Simulation summary

Q: What does r²SCAN+U+rVV10 give for CH2CoO3 (R-3)?
A: The elastic constant C11 is 40.1 GPa, the elastic constant C12 is 9.7 GPa, the elastic constant C13 is 16.7 GPa, the elastic constant C33 is 44.8 GPa, the elastic constant C44 is 20.5 GPa and the elastic constant C14 is 1.0 GPa.

Task: estimate the r²SCAN+rVV10 result for CuC₅N₂H₅I (P1̄).
Answer: elastic constant C11 23.6 GPa, elastic constant C12 13.0 GPa, elastic constant C13 16.8 GPa, elastic constant C22 28.7 GPa, elastic constant C23 31.1 GPa and elastic constant C33 57.4 GPa

Task: estimate the r²SCAN+rVV10 result for Sn₃InTe₄ (P4/mmm).
Answer: elastic constant C11 83.6 GPa, elastic constant C12 49.3 GPa, elastic constant C13 10.2 GPa, elastic constant C33 113 GPa, elastic constant C44 12.2 GPa and elastic constant C66 55.6 GPa

Q: What does r²SCAN give for GaFeHf₂ (P4/mmm)?
A: The elastic constant C11 is 207 GPa, the elastic constant C12 is 95.5 GPa, the elastic constant C13 is 101 GPa, the elastic constant C33 is 197 GPa, the elastic constant C44 is 63.9 GPa and the elastic constant C66 is 54.1 GPa.

Q: What does r²SCAN give for V₄TaSb₄ (I4/m)?
A: The elastic constant C11 is 99.9 GPa, the elastic constant C12 is 53.5 GPa, the elastic constant C13 is 18.9 GPa, the elastic constant C33 is 107 GPa, the elastic constant C44 is 58.5 GPa and the elastic constant C66 is 71.6 GPa.

Task: estimate the r²SCAN result for MgAgPO₄ (I4̄).
Answer: elastic constant C11 103 GPa, elastic constant C12 54.7 GPa, elastic constant C13 66.1 GPa, elastic constant C33 89.4 GPa, elastic constant C44 20.9 GPa and elastic constant C66 21.1 GPa

Task: estimate the r²SCAN result for HfNi12Ga3 (P4/mmm).
Answer: elastic constant C11 286 GPa, elastic constant C12 153 GPa, elastic constant C13 166 GPa, elastic constant C33 272 GPa, elastic constant C44 131 GPa and elastic constant C66 122 GPa

Task: estimate the r²SCAN result for AgScSnSeS2 (Cmcm).
Answer: elastic constant C11 86.5 GPa, elastic constant C12 20.9 GPa, elastic constant C13 30.5 GPa, elastic constant C22 41.6 GPa, elastic constant C23 27.6 GPa and elastic constant C33 159 GPa

Q: What does r²SCAN give for strontium yttrium ruthenate (P2₁/c)?
A: The elastic constant C46 is 4.7 GPa.

Task: estimate the r²SCAN+rVV10 result for La8Te4SeS3 (R-3m).
Answer: elastic constant C11 113 GPa, elastic constant C12 40.3 GPa, elastic constant C13 54.4 GPa, elastic constant C33 102 GPa, elastic constant C44 56.0 GPa and elastic constant C14 -26.7 GPa

Q: What does r²SCAN+rVV10 give for AlBiBa₂Se₅ (Cmc2₁)?
A: The elastic constant C11 is 84.4 GPa, the elastic constant C12 is 26.2 GPa, the elastic constant C13 is 32.9 GPa, the elastic constant C22 is 57.1 GPa, the elastic constant C23 is 31.6 GPa and the elastic constant C33 is 53.5 GPa.

Task: estimate the r²SCAN+U result for V₅La₄Si₄O₂₂ (P1̄).
Answer: elastic constant C24 2.0 GPa, elastic constant C25 2.7 GPa, elastic constant C26 1.7 GPa, elastic constant C34 1.6 GPa, elastic constant C35 0.5 GPa and elastic constant C36 -0.8 GPa

Q: What does r²SCAN give for AuHoGe (P6₃mc)?
A: The elastic constant C11 is 189 GPa, the elastic constant C12 is 102 GPa, the elastic constant C13 is 65.9 GPa, the elastic constant C33 is 133 GPa and the elastic constant C44 is 62.0 GPa.

Task: estimate the r²SCAN result for Cu₂Y₃Ge₄ (C2/m).
Answer: elastic constant C44 65.5 GPa, elastic constant C55 57.9 GPa, elastic constant C66 62.7 GPa, elastic constant C15 -17.3 GPa, elastic constant C25 -6.6 GPa and elastic constant C35 -22.0 GPa

Task: estimate the r²SCAN result for Cu2P3O10 (P21/m).
Answer: elastic constant C11 145 GPa, elastic constant C12 75.4 GPa, elastic constant C13 53.6 GPa, elastic constant C22 199 GPa, elastic constant C23 57.7 GPa and elastic constant C33 223 GPa

Q: What does r²SCAN give for MnTi₃ (P4/mmm)?
A: The elastic constant C11 is 273 GPa, the elastic constant C12 is 71.3 GPa, the elastic constant C13 is 88.5 GPa, the elastic constant C33 is 167 GPa, the elastic constant C44 is 36.6 GPa and the elastic constant C66 is 32.6 GPa.

Q: What does r²SCAN give for IrRhTi₂ (P4/mmm)?
A: The elastic constant C11 is 310 GPa, the elastic constant C12 is 190 GPa, the elastic constant C13 is 177 GPa, the elastic constant C33 is 323 GPa, the elastic constant C44 is 69.5 GPa and the elastic constant C66 is 106 GPa.

Task: estimate the r²SCAN result for AlZn₂Au₄Mg (R3̄m).
Answer: elastic constant C11 177 GPa, elastic constant C12 105 GPa, elastic constant C13 81.7 GPa, elastic constant C33 186 GPa, elastic constant C44 18.3 GPa and elastic constant C14 -18.4 GPa

Task: estimate the r²SCAN result for Pd₂SrF₈ (C2/m).
Answer: elastic constant C46 8.0 GPa

Task: estimate the r²SCAN result for V2Cr2C3 (C2/m).
Answer: elastic constant C44 148 GPa, elastic constant C55 84.3 GPa, elastic constant C66 182 GPa, elastic constant C15 27.7 GPa, elastic constant C25 10.0 GPa and elastic constant C35 4.0 GPa

Q: What does r²SCAN+rVV10 give for TaCuS₃ (P2₁/m)?
A: The elastic constant C44 is 8.1 GPa, the elastic constant C55 is 5.3 GPa, the elastic constant C66 is 31.3 GPa, the elastic constant C15 is 0.4 GPa, the elastic constant C25 is -2.0 GPa and the elastic constant C35 is 3.4 GPa.

Q: What does r²SCAN+rVV10 give for BiPd₂Sr (Pmmn)?
A: The elastic constant C11 is 108 GPa, the elastic constant C12 is 27.0 GPa, the elastic constant C13 is 40.0 GPa, the elastic constant C22 is 66.7 GPa, the elastic constant C23 is 35.3 GPa and the elastic constant C33 is 70.6 GPa.

Task: estimate the r²SCAN+U result for Sr3YCoO6 (R-3c).
Answer: elastic constant C11 204 GPa, elastic constant C12 74.9 GPa, elastic constant C13 64.1 GPa, elastic constant C33 300 GPa, elastic constant C44 72.7 GPa and elastic constant C14 8.2 GPa

Task: estimate the r²SCAN result for Gd (R-3m).
Answer: elastic constant C11 79.8 GPa, elastic constant C12 25.7 GPa, elastic constant C13 15.1 GPa, elastic constant C33 73.9 GPa, elastic constant C44 20.3 GPa and elastic constant C14 3.4 GPa